| formula | symmetry | case | method | remark | result |
|---|---|---|---|---|---|
| beta-Si3N4 | - | vanadium dopant on a silicon site, charge -2, spin 3/2, about Cs symmetry, nucleus: V with 4 N at 1.98 to 2.00 Å, part of the defect and with the most spin | r2SCAN on HSE06 geometries | - | net unpaired spin inside the atomic Voronoi polyhedron 2.429 electrons |
| beta-Ga2O3 | #12 | iron dopant on a gallium site paired with a zinc dopant on a gallium site, charge +2, spin 3, on the Ga site with 4 O at a mean 1.84 Å and the Ga site with 6 O at a mean 2.00 Å, about C1 symmetry, nucleus: Fe with 6 O at 1.78 to 2.16 Å, part of the defect and with the most spin | DD-PBE0 on HSE06 geometries | transition-metal guests' couplings missed their lab check; the ground state is unsure; the orbital term is left out, and may be large | ⁵⁷Fe isotropic HFC constant -11.2 MHz; iron-57 axial hyperfine constant (A∥ − A_iso)/2 2.33 MHz |
| Cl-covered GaAs(110) at a coverage of 13.3 Cl atoms/nm², starting from the clean surface | - | lateral cell area of 1.35 nm² | r2SCAN+rVV10 | a rebuilt layer, which a real surface needn't reach | n_bb,broken per simulation cell 20 |
| α-Ga2O3 (R-3c) with Nb on 3.12% of the Ga sites (1.3×10²¹ cm⁻³) | - | periodic array of neutral dopants, at the undoped r2SCAN lattice, no spin-orbit coupling | TASK on r2SCAN geometries | not checked against measurements | theoretical average energy above E_v of the dopant-induced gap band in the majority-spin channel 4.48 eV; theoretical lower edge of the majority-spin in-gap impurity band relative to the VBM 4.47 eV; theoretical energy above E_v of the top of the majority-spin impurity band in the band gap 4.49 eV; degree of filling of the spin-majority impurity band in the forbidden gap 100 %; Nb-projected weight of the in-gap impurity band (majority spin) 80 %; proportion of the impurity-induced majority-spin gap states on the niobium atom's nearest neighbours 10 % |
| the gas-phase protolysis WO(NH2)2F2 + NH3 → WO(NH2)3F + HF | - | - | ωB97M-V//ωB97X-D3(BJ) | this method missed its lab check on activation energies; the saddle lies below the separated products | H(TS) − H(separated reactants) at 298 K on the singlet (S = 0) surface 35.8 kJ mol⁻¹ |
| indium-doped wurtzite GaN (16.7% of cation sites) | - | uniform switching path through layered-hexagonal, (0001) film, ε_biax = -3%, one quasirandom Ga40In8N48 cell | r2SCAN+rVV10 | - | volume per cation at the transition state 25.34 Å3; axial ratio c/a at the transition state 1.892; theoretical energy gap (at the transition state) 1.5 eV |
| SiC | F-43m | W on Si's site at the C core of the Lomer edge dislocation, Burgers vector 1/2⟨110⟩, line along ⟨110⟩, glide plane (001), core structure: 5/7 ring, one defect per 12.3 Å of line | DFT (r2SCAN) | the crystal between the cell's cores is strongly sheared | distance between tungsten and its closest atom in the bulk, charge +1 1.99 Å; Löwdin partial charge of W in the bulk for the +1 charge state 1.16 e; m_Hirshfeld(W) in the bulk, q = +1 0.67 Bohr magnetons |
| a-In–Ga–Zn–O with cation ratio In:Ga:Zn = 3:1:1 | - | hydroxyl's H at interstitial H (charge +1) | HSE06 on r2SCAN geometries | such values missed their lab check, which had only other elements; a learned potential made the glass; some sites aren't minima in HSE06; some sites include a lasting rearrangement of the glass | average absolute value of C_Q(²H) across 32 sites 0.244 MHz; min. absolute ²H QCC (C_Q, 32 sites) 0.141 MHz; ²H C_Q magnitude (max. of 32 sites) 0.305 MHz; site-to-site variation in the absolute ²H quadrupole coupling constant C_Q (1σ, 32 sites) 0.041 MHz; avg. absolute ²H QCC (C_Q, 5 sites, attached O bonded to 2 In + 1 Zn) 0.264 MHz; average of abs(C_Q) for hydrogen-2 over the 13 sites where the O it is bound to is bonded to 3 In 0.240 MHz |